DFT results

As₂BaCaHg (Cmc2₁, orthorhombic); hybrid DFT (HSE06); cell volume per atom: 28 Å³ per atom
MnFe6Al5 (Cmmm); MACE-MPA-0 (machine-learned potential); K_0: 136 GPa
Fe2NiB (I-4); DFT (PBEsol); N(E) within ~0.4 eV of E_F: 0.935 states/eV per atom; spin polarization ratio near the Fermi energy: -16.59 %; maximum local spin moment: 1.861 μ_B
CNNa (Cc, monoclinic), P = 0.5 GPa; hybrid DFT (HSE06) (remark: doubtful); m_h* (harmonic average over directions): 3.604 m0
C₁₈H₄F₄N₄S₄ (P-1, triclinic); vdW-DF-cx; theoretical band gap: 1.3 eV
PbSe₄Zn₂ (I-42m, tetragonal); DFT (PBEsol); density: 6.161 g cm⁻³; mean NN distance: 2.483 angstrom; cell parameter a: 5.517 angstrom; lattice parameter c: 11.58 angstrom; ⟨d⟩ from the Pb site to its 4 NNs: 2.691 angstrom
CoIn₂S₄ (I-4, tetragonal); hybrid DFT (HSE06); magnetic moment: 0.4 μ_B/atom
O₉Pb₂SnTi₃ (P4/mmm, tetragonal), P = 2 GPa; DFT (PBEsol); m_h* (harmonic average over directions): 0.416 m0